Computed values

When Sn3Se3S in P21/m is calculated with r2SCAN+rVV10, the bulk over shear modulus is 1.82, the longitudinal sound speed is 3.22 km/s, the transverse sound speed is 1.81 km/s, the mean sound speed is 2.02 km/s, the Debye temperature is 202 K and the minimum lattice thermal conductivity is 0.43 W/(m K). When Ir2NiLa4 in C2/m is calculated with r2SCAN meta-GGA (remark: metallic, and in good metals electrons carry most of the heat), the bulk over shear modulus is 3.64, the longitudinal sound speed is 2.94 km/s, the transverse sound speed is 1.32 km/s, the mean sound speed is 1.49 km/s, the Debye temperature is 145 K and the minimum lattice thermal conductivity is 0.33 W/(m K). We ran r2SCAN+U on murdochite-type MnNi6O8 and found that its bulk over shear modulus is 1.93, its longitudinal sound speed is 7.13 km/s, its transverse sound speed is 3.95 km/s, its mean sound speed is 4.40 km/s, its Debye temperature is 615 K and its minimum lattice thermal conductivity is 1.8 W/(m K). We ran r2SCAN meta-GGA on CaLaPd5P2 in P4/mmm (remark: metallic, and in good metals electrons carry most of the heat) and found that its bulk over shear modulus is 2.49, its longitudinal sound speed is 4.74 km/s, its transverse sound speed is 2.43 km/s, its mean sound speed is 2.72 km/s, its Debye temperature is 313 K and its minimum lattice thermal conductivity is 0.80 W/(m K). We ran r2SCAN meta-GGA on AuAgHfMg in F-43m (remark: metallic, and in good metals electrons carry most of the heat) and found that its bulk over shear modulus is 3.01, its longitudinal sound speed is 3.91 km/s, its transverse sound speed is 1.88 km/s, its mean sound speed is 2.11 km/s, its Debye temperature is 238 K and its minimum lattice thermal conductivity is 0.61 W/(m K). When RuTiP in P-62m is calculated with r2SCAN meta-GGA (remark: metallic, and in good metals electrons carry most of the heat), the bulk over shear modulus is 2.16, the longitudinal sound speed is 7.23 km/s, the transverse sound speed is 3.87 km/s, the mean sound speed is 4.32 km/s, the Debye temperature is 539 K and the minimum lattice thermal conductivity is 1.5 W/(m K). We ran r2SCAN meta-GGA on YbCuAl2 in R-3m (remark: metallic, and in good metals electrons carry most of the heat) and found that its bulk over shear modulus is 1.47, its longitudinal sound speed is 4.86 km/s, its transverse sound speed is 2.90 km/s, its mean sound speed is 3.21 km/s, its Debye temperature is 366 K and its minimum lattice thermal conductivity is 0.87 W/(m K). When FeMn2CoN4 in I-4 is calculated with r2SCAN meta-GGA (remark: metallic, and in good metals electrons carry most of the heat), the bulk over shear modulus is 2.99, the longitudinal sound speed is 6.62 km/s, the transverse sound speed is 3.18 km/s, the mean sound speed is 3.58 km/s, the Debye temperature is 486 K and the minimum lattice thermal conductivity is 1.5 W/(m K). We ran r2SCAN meta-GGA on In2RhCa in Cmcm (remark: metallic, and in good metals electrons carry most of the heat) and found that its bulk over shear modulus is 2.77, its longitudinal sound speed is 3.88 km/s, its transverse sound speed is 1.92 km/s, its mean sound speed is 2.15 km/s, its Debye temperature is 228 K and its minimum lattice thermal conductivity is 0.54 W/(m K). We ran r2SCAN meta-GGA on AlAu4La2Ge3 in P-4m2 (remark: metallic, and in good metals electrons carry most of the heat) and found that its bulk over shear modulus is 2.55, its longitudinal sound speed is 3.85 km/s, its transverse sound speed is 1.95 km/s, its mean sound speed is 2.19 km/s, its Debye temperature is 237 K and its minimum lattice thermal conductivity is 0.57 W/(m K). We ran r2SCAN meta-GGA on ThCe2Ca3N6 in C2/m and found that its bulk over shear modulus is 1.77, its longitudinal sound speed is 6.09 km/s, its transverse sound speed is 3.45 km/s, its mean sound speed is 3.84 km/s, its Debye temperature is 453 K and its minimum lattice thermal conductivity is 1.1 W/(m K). When Pd5GeAs in P4/mmm is calculated with r2SCAN meta-GGA (remark: metallic, and in good metals electrons carry most of the heat), the bulk over shear modulus is 3.84, the longitudinal sound speed is 4.64 km/s, the transverse sound speed is 2.04 km/s, the mean sound speed is 2.30 km/s, the Debye temperature is 275 K and the minimum lattice thermal conductivity is 0.78 W/(m K). When HfInSr2O6 in P21/c is calculated with r2SCAN meta-GGA (remark: metallic, and in good metals electrons carry most of the heat), the bulk over shear modulus is 2.33, the longitudinal sound speed is 5.65 km/s, the transverse sound speed is 2.95 km/s, the mean sound speed is 3.30 km/s, the Debye temperature is 409 K and the minimum lattice thermal conductivity is 1.1 W/(m K). We ran r2SCAN meta-GGA on Al3NiSc3Ge2 in P-62m (remark: metallic, and in good metals electrons carry most of the heat) and found that its bulk over shear modulus is 1.38, its longitudinal sound speed is 6.79 km/s, its transverse sound speed is 4.12 km/s, its mean sound speed is 4.55 km/s, its Debye temperature is 529 K and its minimum lattice thermal conductivity is 1.3 W/(m K). When ZnNiPr in P-62m is calculated with r2SCAN meta-GGA (remark: metallic, and in good metals electrons carry most of the heat), the bulk over shear modulus is 2.86, the longitudinal sound speed is 3.96 km/s, the transverse sound speed is 1.93 km/s, the mean sound speed is 2.17 km/s, the Debye temperature is 241 K and the minimum lattice thermal conductivity is 0.61 W/(m K). When Cd11Sr in I41/amd is calculated with r2SCAN meta-GGA (remark: metallic, and in good metals electrons carry most of the heat), the bulk over shear modulus is 2.10, the longitudinal sound speed is 3.36 km/s, the transverse sound speed is 1.81 km/s, the mean sound speed is 2.02 km/s, the Debye temperature is 212 K and the minimum lattice thermal conductivity is 0.48 W/(m K).